Calculated properties

Formula & Space group & Theory & Result \\
\hline
BaSrGeS$_4$ & P2$_1$/m & r²SCAN & mean interatomic distance between germanium and its 4 nearest neighbouring atoms 2.208 Å \\
PbGeSi7C & Pm & r²SCAN & mean interatomic distance between germanium and its 4 nearest neighbouring atoms 2.304 Å; mean interatomic distance between lead and its 4 nearest neighbouring atoms 2.534 Å \\
ordered Cu$_2$HgSn$_{0.5}$Ge$_{0.5}$S$_4$ & Amm2 & r²SCAN & mean interatomic distance between germanium and its 4 nearest neighbouring atoms 2.271 Å \\
ordered Si$_{1.5}$Ge$_{0.5}$C & Cmc2$_1$ & r²SCAN & mean interatomic distance between germanium and its 4 nearest neighbouring atoms 2.328 Å \\
BeZnGe$_2$As$_4$ & C2 & r²SCAN & mean interatomic distance between germanium and its 4 nearest neighbouring atoms 2.440 Å \\
Zn$_4$In$_4$GaGe$_3$ & P1 & PBEsol & mean interatomic distance between germanium and its 4 nearest neighbouring atoms 2.662 Å \\
Cu$_2$CoGeO$_5$ & C2/m & r²SCAN & mean interatomic distance between germanium and its 4 nearest neighbouring atoms 1.765 Å \\
ordered Si$_4$Sn$_{0.5}$Ge$_{0.5}$C$_3$ & Pm & r²SCAN & mean interatomic distance between germanium and its 4 nearest neighbouring atoms 2.303 Å; mean interatomic distance between tin and its 4 nearest neighbouring atoms 2.453 Å \\
ordered Cu$_2$ZnGeSe$_{0.5}$S$_{1.5}$Te$_2$ & Cm & r²SCAN & mean interatomic distance between germanium and its 4 nearest neighbouring atoms 2.472 Å \\
Ba$_2$Mg$_2$PbGe & Imma & r²SCAN & mean interatomic distance between germanium and its 4 nearest neighbouring atoms 2.863 Å \\